We ran r²SCAN on the (0 0 1) surface plane of OsPdSbTe3 [P2_1, No. 4] and found that its surface formation energy is 0.5 J/m^2.
We ran r²SCAN on the (310) surface of Nd3Ni6Si2 [Im-3m] (no spin) and found that its surface formation energy is 1.5 J/m^2.
We ran r²SCAN on the (221) surface of OsTeS [P213] (remark: may be polar) and found that its surface formation energy is 1.3 J/m^2.
We ran r²SCAN on the (1 1 2) surface plane of LaNaSb2O7 [Imma, No. 74] and found that its surface formation energy is 1.4 J/m^2.
We ran r²SCAN on the (1 1 0) surface plane of CrAlFeO4 [Imma, No. 74] (remark: may be polar) and found that its surface formation energy is 1.5 J/m^2.
When the (5 1 0) surface plane of AlAu [C2/m, No. 12] is calculated with r²SCAN, the surface formation energy is 1.0 J/m^2.
We ran r²SCAN on the (1 1 0) surface plane of Sn6PdPr2 [Cmmm, No. 65] and found that its surface formation energy is 0.8 J/m^2.
When the (2 0 -1) surface plane of Pb2Te3 [C2/c, No. 15] is calculated with r2SCAN+rVV10 (remark: perhaps lowered by a distortion), the surface formation energy is 0.4 J/m^2.
We ran r²SCAN on the (1 2 0) surface plane of Lu2GeO5 [Pnnm, No. 58] and found that its surface formation energy is 1.1 J/m^2.
We ran r2SCAN+rVV10 on the (1 0 1) surface plane of ordered Ba1.5Sr0.5C3 [Pm, No. 6] and found that its surface formation energy is 0.6 J/m^2.
When the (011) surface of AcCo2Si2 [P21/c] (no spin) is calculated with r²SCAN, the surface formation energy is 1.4 J/m^2.
When the (2 2 1) surface plane of Ni4TiAs2 [P4_2/mnm, No. 136] is calculated with r²SCAN, the surface formation energy is 1.5 J/m^2.